Calculated properties

- Co2Se3 (R-3c), (0001) surface, 10.3 Å film: r²SCAN valence band maximum below the vacuum level 4.89 eV
- TiSn2Pt2Se10, sheet: r2SCAN+D3(BJ)-ATM valence band maximum below the vacuum level 5.90 eV